Computed values

AlGaNAs (space group P3m1, No. 156), neutral v_N (next to 4 Al), 32-atom cell | rev-vdW-DF2 | density of electronic states g(E) within roughly 0.4 eV on either side of the Fermi level 0.179 states/eV per atom
ReCrO₆ (space group P2₁/m, No. 11) | DFT-PBE (remark: doubtful) | density of electronic states g(E) within roughly 0.4 eV on either side of the Fermi level 0.261 states/eV per atom
VWS₄ (space group P6̄m2, No. 187), As_S (next to 3 V), 25% As | DFT-PBE | density of electronic states g(E) within roughly 0.4 eV on either side of the Fermi level 0.415 states/eV per atom | spin polarisation in the vicinity of the Fermi level 20.48 % | cell spin magnetic moment 0.482 Bohr magnetons | largest atomic spin magnetic moment 0.562 Bohr magnetons
Al₆Cu₂Ru (space group P3̄m1, No. 164) | WC | density of electronic states g(E) within roughly 0.4 eV on either side of the Fermi level 0.389 states/eV per atom
rutile RuO₂, Bi_Ru, 12.5% Bi | revTPSS | density of electronic states g(E) within roughly 0.4 eV on either side of the Fermi level 0.593 states/eV per atom
MoWNb₂Se₈ (space group Pmm2, No. 25), neutral Wᵢ, 24-atom cell | GFN1-xTB (tight binding) | density of electronic states g(E) within roughly 0.4 eV on either side of the Fermi level 0.614 states/eV per atom
pyrite-type PdSb₂, Ge_Sb, 12.5% Ge | r2SCAN+rVV10 | density of electronic states g(E) within roughly 0.4 eV on either side of the Fermi level 0.362 states/eV per atom
TaTiC₂ (space group R3̄m, No. 166) | optB86b-vdW | density of electronic states g(E) within roughly 0.4 eV on either side of the Fermi level 0.286 states/eV per atom
Hf₄CN₃ (space group Cmmm, No. 65), Zr_Hf (next to 2 C and 4 N), 12.5% Zr | r2SCAN+rVV10 | density of electronic states g(E) within roughly 0.4 eV on either side of the Fermi level 0.247 states/eV per atom
beta-tin Si, neutral v_Si, 32-atom cell | DFT (r2SCAN) | density of electronic states g(E) within roughly 0.4 eV on either side of the Fermi level 0.342 states/eV per atom
Si₂CGe (space group P6₃mc, No. 186) | DFT-PBEsol | density of electronic states g(E) within roughly 0.4 eV on either side of the Fermi level 0.199 states/eV per atom
MoTaSe₄ (space group P6̄m2, No. 187), Sb_Ta, 1 in 4 | DFT (LDA) | density of electronic states g(E) within roughly 0.4 eV on either side of the Fermi level 0.261 states/eV per atom
Cd₂Be (space group C2/c, No. 15) | DFT-PBEsol | density of electronic states g(E) within roughly 0.4 eV on either side of the Fermi level 0.266 states/eV per atom | direction-averaged ωp 7.248 eV | direction-averaged ρλ 11.24 10⁻¹⁶ Ω m²
Pt₂SSe₂Te (space group P3m1, No. 156), neutral S_Se (site 1 of 2), 24-atom cell | optB88-vdW | density of electronic states g(E) within roughly 0.4 eV on either side of the Fermi level 0.284 states/eV per atom
TiGeSi (100) (space group Fdd2, No. 43), 4.9 Å film | BLYP | density of electronic states g(E) within roughly 0.4 eV on either side of the Fermi level 0.556 states/eV per atom
Si₂GeSn (space group R3m, No. 160), under -2.4% of biaxial strain in the (0001) plane | DFT-PBE | density of electronic states g(E) within roughly 0.4 eV on either side of the Fermi level 0.168 states/eV per atom